Simulation summary

## monoclinic Ba2 Cu1 Ir1 O2 S4 (C2/m)
LDA results
remark: doubtful: it includes the strain energy of another functional's geometry
ΔE_mix vs. I4/m Ba2IrCuO6 and I4/m Ba2IrCuS6: 38.29 meV/atom